compound & symmetry & method & vibrational free energy (50 K) [meV/atom] & vibrational free energy (100 K) [meV/atom] & vibrational free energy (200 K) [meV/atom] & vibrational free energy (298 K) [meV/atom] & vibrational free energy (600 K) [meV/atom] & vibrational free energy (1000 K) [meV/atom] \\
\hline
Ge$_2$HfO$_8$Zr & I$\bar{4}$m2 & r²SCAN & 75 & 74 & 66 & 51 & -29 & -189 \\
H$_2$Mg$_3$O$_{12}$Si$_4$ & P$\bar{1}$ & r²SCAN+rVV10 & 115 & 115 & 110 & 100 & 41 & -88 \\
BaGa$_{12}$O$_{19}$ (barium hexagallate) & P6$_3$mc & r²SCAN & 70 & 69 & 61 & 47 & -34 & -195 \\
BaTe2 & I4/mcm & r²SCAN+rVV10 & 14 & 5 & -30 & -76 & -262 & -569 \\
TiSb$_2$ (titanium diantimonide) & I4/mcm & r²SCAN & 28 & 24 & 3 & -29 & -169 & -415 \\
LaCu3Fe4O12 & Im-3 & r²SCAN+U & 67 & 66 & 59 & 44 & -36 & -198 \\
Se$_4$SiSr$_2$ & Ama2 & r²SCAN+rVV10 & 29 & 23 & -1 & -35 & -184 & -440 \\
HfP$_2$S$_6$ & Fdd2 & r²SCAN+rVV10 & 50 & 46 & 30 & 6 & -108 & -317 \\
Ba$_3$MgO$_8$Si$_2$ & P$\bar{3}$ & r²SCAN & 70 & 67 & 56 & 36 & -57 & -236 \\
BaO$_{14}$P$_4$Sc$_2$ & P$\bar{1}$ & r²SCAN & 93 & 91 & 83 & 69 & -6 & -156 \\
B$_3$Ca$_4$HoO$_{10}$ & Cm & r²SCAN & 86 & 85 & 76 & 61 & -18 & -175 \\
AgInTeSe & I212121 & r²SCAN+rVV10 & 18 & 10 & -21 & -64 & -238 & -530 \\